compound; symmetry; case; method; remark; result; expt.
tetragonal TiIrCoGe; I-4m2; neutral Ge antisite on the Co site (Ge_Co), 32-atom supercell, referenced to the pure elements; vdW-DF-C09; doubtful: it includes the strain energy of another functional's geometry; energy of formation 2.11 eV; -
Mg3Ru2Ga3; P-62m; neutral Ga-on-Mg antisite, 24-atom cell; SCAN; -; density of electronic states g(E) within roughly 0.4 eV on either side of the Fermi level 0.463 states/eV per atom; -
monoclinic YRh₂NiB; P2/m; Cu substituting for Ni (Cu_Ni), substitution level 1/6; GGA-PBEsol; -; energy of substitution 0.82 eV; -
cubic MgPdAuZn (110) surface; F-43m; 11.1 Å thick film; GGA-PBEsol; -; work function Φ 4.40 eV; -
trigonal InAl₂NAs₂ (11-20) surface; P3m1; 5.8 Å thick film; r2SCAN+rVV10; -; CBM depth below vacuum 4.38 eV; -
NaAlSe2; I-42d; (110) surface, 7.0 Å film; r²SCAN; -; IP 5.62 eV; -
trigonal Ba₆GaSb₂; P31m; neutral O interstitial (Oᵢ), 27 atoms/cell; HSE06; -; density of electronic states g(E) within roughly 0.4 eV on either side of the Fermi level 0.540 states/eV per atom; -
monoclinic Ca₂AgZn₅; P2₁/m; neutral Ag interstitial (Agᵢ), 32-atom supercell, referenced to the pure elements; r²SCAN; -; energy of formation 0.42 eV; -
hexagonal Mg₃Ir₂RhIn₃; P-62m; neutral In antisite on the Ir site (In_Ir), 27-atom supercell, referenced to the pure elements; optB88-vdW; doubtful: it includes the strain energy of another functional's geometry; energy of formation 1.12 eV; -
trigonal PdAu₃In₃Sn₃; P3m1; -; GGA-PBEsol; -; bulk modulus B 84 GPa; -
orthorhombic B₃Si; Imma; Fe substituting for Si (Fe_Si) (site 1 of 2), substitution level 1/8; r²SCAN; -; "net spin magnetization integrated over the cell 2 Bohr magnetons; largest atomic spin magnetic moment 2.508 Bohr magnetons"; -
monoclinic yttrium(III) oxide (001) surface; C2/m; 22.5 Å thick film; HSE06; -; calculated smallest direct gap 1.880 eV; bulk Y2O3 (Ia-3): band gap = 5.6 eV (approximate)
cubic CuMn₂S₄; Fd-3m; -; r²SCAN; -; "density of electronic states g(E) within roughly 0.4 eV on either side of the Fermi level 0.368 states/eV per atom; spin polarization ratio near the Fermi energy 76.92 %; largest atomic spin magnetic moment 3.411 Bohr magnetons"; -
orthorhombic TiMnO₄; Cccm; neutral vacant Ti site (Va_Ti), 36-atom supercell, referenced to the pure elements; HSE06; doubtful: it includes the strain energy of another functional's geometry; energy of formation 16.17 eV; -
Ba3CaO4; Pm-3m; -; LDA; -; "isotropic aggregate VP 5.210 km/s; polycrystalline transverse sound velocity 2.885 km/s; θD from elastic constants 358.9 K; reciprocal of the direction-averaged inverse hole effective mass 0.824 m0"; -
NdSeF; P4/nmm; -; HSE06; -; largest atomic spin magnetic moment 2.846 Bohr magnetons; -
trigonal TaV₃Ga₂C₂; P3m1; -; r²SCAN; -; mean atomic volume 12.4 Å3/atom; -
monoclinic Zn₂Al₂InMnS₈; C2/m; -; OFR2; doubtful: it includes the strain energy of another functional's geometry; enthalpy of mixing ΔH_mix from the R-3m end members Zn₂In₃MnS₈ and Zn₂Al₃MnS₈ 11.14 meV per atom; -
trigonal Ca₂Pd₆Sn; P-3; neutral O interstitial (Oᵢ), 27-atom supercell, referenced to the pure elements; GGA-PBEsol; -; energy of formation -1.48 eV; -
PtCu3; Fmmm; -; rev-vdW-DF2; -; mean atomic volume 12.7 Å3/atom; -
elpasolite K₂NaCrF₆ (110) surface; -; 11.7 Å thick film; GGA-PBEsol; -; net magnetic moment μ 0.30 μ_B/atom; -
Pt4CoCuAl6; I4/mmm; -; r²SCAN; doubtful: the cell and its end members may not have kept one structure; enthalpy of mixing ΔH_mix from the P4/mmm end members Pt₂CoAl₃ and Pt₂CuAl₃ 5.574 meV per atom; -
monoclinic ordered In₀.₂Ga₀.₈As (010) surface; Cm; 4.1 Å thick film; r2SCAN+D3(BJ); -; IP 5.44 eV; -
CoPd3Ni3; Imm2; (110) surface, 10.6 Å film; GGA-PBEsol; -; work function Φ 5.16 eV; -